Co-Fe compound Co13Fe3 in #38 by MEAM (force field) → mean atomic volume 11.2 Å³ per atom
Si5Se7 in C2/m by PBEsol → mean atomic volume 20.5 Å³ per atom